[PBE+D3(BJ)] monoclinic TiMoSe2Te2 (Pm), P = 1.5 GPa: lattice constant a = 5.945 Å, lattice constant b = 3.429 Å, lattice constant c = 12.93 Å, density = 7.095 g/cm³, mean distance to the nearest neighbour = 2.590 Å, shortest distance from Te to its first shell of neighbours = 2.718 Å